LDA run on Sr₂AuZn₄Sn₃ (P4̄m2), neutral tin vacancy (4-fold site), cell size N_atoms = 30 finished: D(E) averaged from about 0.4 eV below to about 0.4 eV above EF = 0.377 states/eV per atom